C5FeS5 in C2/c, external pressure of 4 GPa by r²SCAN+rVV10 → calculated smallest direct gap 1.737 eV
MgMoF6 in P-31c, +1.6% biaxial strain in the (0001) plane by HSE → strain normal to the (0001) plane -0.543 %
rubidium silver thallium fluoride Rb2AgTlF6 in C2/m, +1% strain applied along the [100] axis by GGA-PBEsol → volume 18.0 Å³ per atom
PbAg2CaSSe3 in P1, external pressure of 2 GPa by GGA-PBEsol → lattice constant a 5.820 Å, lattice constant b 6.134 Å, lattice constant c 6.137 Å, density 6.542 g/cm³, mean distance to the nearest neighbour 2.567 Å, shortest distance from Se to its first shell of neighbours 2.528 Å
intermetallic TiNi2Ga in P4/mmm, -0.8% equibiaxial strain in (001) by LAK → density of states within about 0.2 eV of the Fermi level 0.714 states/eV per atom, mean Fermi velocity 3.083 10⁵ m/s
hexagonal SrNiO3 in P63/mmc, -1.5% uniaxial strain along [1-100] by r²SCAN → calculated band gap 1.65 eV
zirconium iron boride ZrFe5B2 in Immm by PBEsol+DMFT → calculated band gap 0.00 eV
SnBa4Ge3O12 in P1, +2% biaxial strain in (001), no Poisson relaxation by r²SCAN (remark: doubtful: two programs disagree under PBEsol) → energy relative to the unstrained cell 4.734 meV/atom